{"compound": "glassy InGaZnO₄", "system": "O atom (neighbours Zn at 2.10 Å (which has 4 O), In at 2.11 Å (4 O), In at 2.28 Å (5 O), In at 2.42 Å (5 O); 2.45 Å from the defect) at an O vacancy (charge 0; the missing O was bonded to 3 In; nearest metals In at 1.7 Å, In at 1.8 Å, In at 2.1 Å, Zn at 3.1 Å and In at 3.2 Å)", "method": "LAK on r2SCAN geometries", "remark": "such values missed their lab check; a learned potential made the glass", "¹⁷O NMR quadrupolar coupling parameter C_Q [MHz]": 4.30, "η (EFG)": 0.15}